DFT results

compound, symmetry, system, method, result
rhombohedral YNi4GaAl2(10-10) surface, "R-3m, #166", d_slab = 3.5 Å, MACE-MPA-0 (machine-learned potential), surface energy 1.53 J/m²
tetragonal SrCuIn3, "I4mm, #107", "Ba_Sr center, sublattice concentration 1/5", r2SCAN, lattice constant a 4.627 Å; lattice constant c 11.77 Å; mean distance from the doped site to its 16 nearest neighbours 3.646 Å; change in volume per atom 1.381 %